We ran GGA-PBEsol on Pca2_1 HfO2:(Gd,Ti) with 6.25% Gd and 3.12% Ti on the cation sublattice and 1.56% charge-compensating V_O on the O sublattice (relaxed lattice parameters and positions (zero stress), one Hf29Gd2TiO63 SQS, no configurational averaging) and found that its mean static dielectric constant at fixed strain is 23.9, its static dielectric constant along the long a axis at fixed strain is 20.5, its ε22(0), electronic plus ionic, at fixed strain is 25.4 and its static relative permittivity εr along the polar c-axis at constant strain is 25.9.